Calculated properties

We ran RPBE on r2SCAN+rVV10 geometries on single cobalt adatom on suspended monolayer GaSe without defects (remark: not checked against measurements; a trap on the path costs more to leave) and found that its penetration barrier through the sheet from the landing site is 0.02 eV.

We ran rev-vdW-DF2 on r2SCAN+rVV10 geometries on an isolated Ni atom on suspended defect-free single-layer 2H-MoS2, strained 6% biaxially in tension (remark: not checked against measurements) and found that its penetration barrier through the sheet from the landing site is 1.47 eV.

We ran r2SCAN+rVV10 on single cobalt adatom on suspended monolayer TiS2 (1T polytype) without defects (remark: not checked against measurements) and found that its penetration barrier through the sheet from the landing site is 2.03 eV.

We ran RPBE on r2SCAN+rVV10 geometries on one Zn atom on free-standing monolayer h-BN with a 21.8° tilt boundary of pentagons and heptagons, with B-B bonds (remark: not checked against measurements) and found that its energy barrier for penetration through the sheet from above, measured from the landing site is 5.02 eV and its through-sheet diffusion barrier from below, starting at the landing site is 5.00 eV.

When single Au atom on free-standing monolayer 1H-MoSe2 with a V_MoSe3 vacancy complex (one Mo and three neighbouring Se, cut from the upper face) is calculated with HSE06+rVV10 on r2SCAN+rVV10 geometries (remark: not checked against measurements; a trap on the path costs more to leave; from below, a trap on the path costs more to leave; leaving the opening costs more), the energy barrier for penetration through the sheet from above, measured from the landing site is 0.05 eV.

When an isolated Ru atom on suspended defect-free single-layer 2H-WSe2, strained 4% biaxially in tension is calculated with rev-vdW-DF2 on r2SCAN+rVV10 geometries (remark: not checked against measurements; a trap on the path costs more to leave), the penetration barrier through the sheet from the landing site is 0.26 eV.

When one Ru atom on free-standing pristine monolayer 1H-MoTe2 is calculated with RPBE on r2SCAN+rVV10 geometries (remark: not checked against measurements; a trap on the path costs more to leave), the penetration barrier through the sheet from the landing site is 0.65 eV.

When one Co atom on a free-standing InSe monolayer missing one Se atom from its upper face is calculated with HSE06+rVV10 on r2SCAN+rVV10 geometries (remark: not checked against measurements; from below, a trap on the path costs more to leave), the energy barrier for penetration through the sheet from above, measured from the landing site is 0.65 eV and the through-sheet diffusion barrier from below, starting at the landing site is 0.48 eV.

When one Ca atom on free-standing graphene with a Stone-Wales defect is calculated with r2SCAN+rVV10 (remark: not checked against measurements), the penetration barrier through the sheet from the landing site is 8.07 eV.

When one Rh atom on suspended single-layer 1T-ZrS2 with a closest-spaced pair of V_S, one per face is calculated with HSE06+rVV10 on r2SCAN+rVV10 geometries (remark: not checked against measurements; the empty opening is metastable; leaving the opening costs more), the penetration barrier through the sheet from the landing site is 1.22 eV.

When one W atom on free-standing graphene with a Stone-Wales defect is calculated with HSE06+rVV10 on r2SCAN+rVV10 geometries (remark: not checked against measurements), the penetration barrier through the sheet from the landing site is 3.12 eV.

When one Bi atom on free-standing pristine monolayer 1H-WSe2 is calculated with HSE06+rVV10 on r2SCAN+rVV10 geometries (remark: not checked against measurements; assumes that the spin changes freely), the penetration barrier through the sheet from the landing site is 6.24 eV.

When Cr adatom on free-standing single-layer hexagonal BN with an SW defect is calculated with RPBE on r2SCAN+rVV10 geometries (remark: not checked against measurements; the atom heals the defect; a trap on the path costs more to leave; from below, a trap on the path costs more to leave; the highest hop lies on one face, not in the crossing), the energy barrier for penetration through the sheet from above, measured from the landing site is 0.51 eV and the through-sheet diffusion barrier from below, starting at the landing site is 0.73 eV.

When an isolated Ir atom on suspended defect-free single-layer 2H-WSe2, strained 2% biaxially in tension is calculated with RPBE on r2SCAN+rVV10 geometries (remark: not checked against measurements; may not be converged; a trap on the path costs more to leave), the penetration barrier through the sheet from the landing site is 0.87 eV.

We ran RPBE on r2SCAN+rVV10 geometries on one Hf atom on free-standing graphene with a divacancy whose 4 rim atoms are replaced by N and O in turn (remark: not checked against measurements; a trap on the path costs more to leave; leaving the opening costs more) and found that its penetration barrier through the sheet from the landing site is 2.68 eV.

When Ir adatom on a free-standing 1H-MoSe2 monolayer with two neighbouring V_Se2 column vacancies, top and bottom Se missing in each is calculated with r2SCAN+rVV10 (remark: not checked against measurements; leaving the opening costs more), the penetration barrier through the sheet from the landing site is 0.58 eV.

We ran r2SCAN+rVV10 on one Ti atom on suspended single-layer 1H-WSe2 with a vacancy cluster of one W plus its six nearest-neighbour Se atoms (remark: not checked against measurements; may not be converged; the empty opening is metastable; leaving the opening costs more) and found that its penetration barrier through the sheet from the landing site is 0.11 eV.

When a single Re atom on unsupported monolayer hexagonal BN with a six-atom ring hole passivated by 6 H, one per rim atom is calculated with r2SCAN+rVV10 (remark: not checked against measurements; the path didn't fully converge; a trap on the path costs more to leave), the penetration barrier through the sheet from the landing site is 0.24 eV.

When 1H-TaS2 monolayer, free-standing, with one top-side S point vacancy and one Ir atom is calculated with rev-vdW-DF2 (remark: not checked against measurements; from below, a trap on the path costs more to leave), the energy barrier for penetration through the sheet from above, measured from the landing site is 2.47 eV and the through-sheet diffusion barrier from below, starting at the landing site is 1.04 eV.

When single indium adatom on suspended monolayer TiS2 (1T polytype) without defects is calculated with r2SCAN+rVV10 (remark: not checked against measurements; assumes that the spin changes freely), the penetration barrier through the sheet from the landing site is 4.42 eV.

We ran HSE06+rVV10 on r2SCAN+rVV10 geometries on single Zr atom on suspended graphene with a hexavacancy (one C6 ring missing) whose 6 rim atoms are each saturated with one H (remark: not checked against measurements) and found that its penetration barrier through the sheet from the landing site is 0.96 eV.

We ran rev-vdW-DF2 on r2SCAN+rVV10 geometries on one Ga atom on a free-standing h-BN monolayer with a four-atom vacancy (one B atom plus its three nearest neighbors removed) (remark: not checked against measurements; the top is a crossing of two electronic states) and found that its penetration barrier through the sheet from the landing site is 2.69 eV.

We ran r2SCAN+rVV10 on one Ta atom on free-standing monolayer 1H-MoS2 with O in place of one S of the upper face (remark: not checked against measurements; a trap on the path costs more to leave; from below, a trap on the path costs more to leave) and found that its energy barrier for penetration through the sheet from above, measured from the landing site is 2.29 eV and its through-sheet diffusion barrier from below, starting at the landing site is 1.16 eV.

When one Mo atom on free-standing monolayer h-BN with a 21.8° tilt boundary of pentagons and heptagons, with N-N bonds is calculated with r2SCAN+rVV10 (remark: not checked against measurements; a trap on the path costs more to leave; from below, a trap on the path costs more to leave; the highest hop lies on one face, not in the crossing), the energy barrier for penetration through the sheet from above, measured from the landing site is 0.84 eV and the through-sheet diffusion barrier from below, starting at the landing site is 0.81 eV.

We ran HSE06+rVV10 on r2SCAN+rVV10 geometries on a single Mo adatom on freestanding monolayer graphene with a divacancy edged by 4 alternating N and O dopants (remark: not checked against measurements; leaving the opening costs more) and found that its penetration barrier through the sheet from the landing site is 0.10 eV.

We ran rev-vdW-DF2 on one Sn atom on defect-free freestanding single-layer 1H-NbS2 (remark: not checked against measurements) and found that its penetration barrier through the sheet from the landing site is 5.37 eV.

We ran RPBE on r2SCAN+rVV10 geometries on one Sc atom on free-standing graphene with a single C vacancy whose 3 rim atoms are replaced by N (remark: not checked against measurements; the saddle is unconfirmed; an electronic state is unsure; leaving the opening costs more) and found that its penetration barrier through the sheet from the landing site is 2.12 eV.

We ran rev-vdW-DF2 on r2SCAN+rVV10 geometries on Hf adatom on freestanding 1H-MoS2 (monolayer) with a triple S-column vacancy around one ring (remark: not checked against measurements; assumes that the spin changes freely; leaving the opening costs more) and found that its penetration barrier through the sheet from the landing site is 2.62 eV.

When single Re atom on suspended graphene with a hexavacancy (one C6 ring missing) whose 6 rim atoms are each saturated with one F is calculated with r2SCAN+rVV10 (remark: not checked against measurements; a trap on the path costs more to leave), the penetration barrier through the sheet from the landing site is 1.17 eV.

When pristine monolayer hexagonal BN (h-BN), free-standing, with a single potassium atom on it is calculated with r2SCAN+rVV10 (remark: not checked against measurements), the penetration barrier through the sheet from the landing site is 11.08 eV.

When Au single atom + V_S(top) + V_S(bottom), same column, in free-standing 1H-WS2 monolayer is calculated with rev-vdW-DF2 on r2SCAN+rVV10 geometries (remark: not checked against measurements), the penetration barrier through the sheet from the landing site is 4.13 eV.

We ran r2SCAN+rVV10 on single copper adatom on suspended monolayer HfSe2 (1T polytype) without defects (remark: not checked against measurements; may not be converged) and found that its penetration barrier through the sheet from the landing site is 2.15 eV.